formula  symmetry  functional  result
monoclinic Hf₄Nb₂C₃S₃  C2/c  DFT-r2SCAN  intraband plasma frequency 3.88 eV; √⟨v_F²⟩ 4.84 ×10⁵ m/s; ρ_0 × λ 17.1 ×10⁻¹⁶ Ω m²; min. plasma freq. 2.32 eV; maximum plasma frequency 4.61 eV; resistivity–mean free path product along the best axis 12.4 ×10⁻¹⁶ Ω m²
GeNb4Te4  Pbam  r2SCAN+rVV10  N_4s(E_F) of Ge in states/(eV·Ge atom) 0.003; N_4p(E_F) of Ge in states/(eV·Ge atom) 0.003; N_4d(E_F) of Nb in states/(eV·Nb atom) 0.23; N_5s(E_F) of Te in states/(eV·Te atom) 0.003; N_5p(E_F) of Te in states/(eV·Te atom) 0.10
tetragonal Ni₄Pd₅Cu  P4/mmm  DFT-r2SCAN  average Ni Bader charge 0.28 e; average Pd Bader charge -0.27 e; average Cu Bader charge 0.23 e
tetragonal Ti₅GaSi₂  I4/mcm  DFT-r2SCAN  V/N 15.8 Å^3/atom
orthorhombic CrTh₂N₃  Immm  DFT-r2SCAN  magnitude of the spin contribution to the chromium magnetic moment in the presence of SOC 2.21 μ_B
monoclinic Cs₂NaTlCl₄  P2/m  r2SCAN+rVV10  occupied Cl 3p band center relative to the valence band maximum -1.64 eV
monoclinic GdCo₃O₆  C2/m  r2SCAN+U  electron mass 4° off the a-axis 1.1 m₀; b-axis electron effective mass 1.3 m₀; electron effective mass along a direction 4° from the reciprocal axis c* 1.7 m₀
orthorhombic RbSO₃F  Pnma  DFT-r2SCAN  E_g (r2SCAN, no SOC) 6.18 eV
MgIrB  P-6m2  DFT-r2SCAN  total DOS at the Fermi energy calculated with SOC 0.25 per eV per atom; cohesive energy including spin-orbit coupling 5.19 eV per atom
C7H15N3O5  P21  r2SCAN+rVV10 shifted to the HSE06 gap  lowest photon energy with direct absorption coefficient α_dir ≥ 1 μm⁻¹ 6.64 eV; calculated E_onset − E_g 0.00 eV; lowest photon energy with direct absorption coefficient α_dir ≥ 10 μm⁻¹ 6.75 eV; direct optical absorption coefficient α at λ = 589 nm 0.00 per μm; limiting efficiency of a 0.5-micrometre-thick solar cell based on the direct absorption spectrum 0.0 %
Y2CoNiGe4  Amm2  DFT-r2SCAN  formation energy -0.68 eV per atom
trigonal Fr₂LiGaF₆  P3̄m1  DFT-r2SCAN  nearest-neighbour Ga–F distance 1.90 Å; nearest-neighbour Li–F distance 2.03 Å; nearest-neighbour Fr–F distance 3.21 Å
tetragonal SrRh₂Si₂  I4/mmm  DFT-r2SCAN  EFG V_zz (Si) 2.18 ×10²¹ V/m²; quadrupole asymmetry parameter for silicon 0.00
Cs2Pt3NpS6  Fmmm  r2SCAN+rVV10  CBM effective mass 14.00 m₀
orthorhombic InSn₂SbSe₅  Cmc2₁  DFT-HSE06  calculated E_gap 1.19 eV
Ta2NbBe9  R-3m  DFT-r2SCAN  σ_abs/V for a small spherical nanoparticle in water at λ = 400–700 nm 13 μm²/μm³; σ_abs/V for a small spherical nanoparticle in water at λ = 700–1350 nm 4.9 μm²/μm³
C11H11AgN2O3S  P-1  r2SCAN+rVV10  formation energy -0.19 eV per atom
hexagonal scandium arsenide  P6₃/mmc  DFT-r2SCAN  real permittivity ε′ at 633 nm 9.7; ε_2 at 633 nm 11
monoclinic ordered Rb₀.₅Na₀.₅AsO₃  C2/c  DFT-r2SCAN  electron effective mass along a direction 6° from [001] 0.48 m₀; b-axis electron effective mass 0.60 m₀; m_n* at 6° to the bc-plane normal 0.63 m₀
rhombohedral Ag₂BiTeO₆  R3̄  DFT-r2SCAN  number of electrons in occupied 5s states per Te atom 0.7; mean energy of the filled tellurium 5s states measured from the Fermi level -10.11 eV; number of electrons in occupied 5p states per Te atom 1.3; mean energy of the filled tellurium 5p states measured from the Fermi level -5.98 eV; number of electrons in occupied 2p states per O atom 5.0; mean energy of the filled oxygen 2p states measured from the Fermi level -3.15 eV
Sc6In5Al  Cmmm  DFT-r2SCAN  average Bader volume per Sc atom 13.7 Å^3; average Bader volume per In atom 30.6 Å^3; average Bader volume per Al atom 26.4 Å^3
orthorhombic Ba₃GeCl₂  Immm  r2SCAN+rVV10  resistivity × MFP, worst axis 241 ×10⁻¹⁶ Ω m²
tetragonal Ni₉Zn₂Al  P4/mmm  DFT-r2SCAN  DOS at the Fermi level 0.64 per eV per atom
Ca7H12Br2  P-6  DFT-r2SCAN  calculated E_g^dir 4.27 eV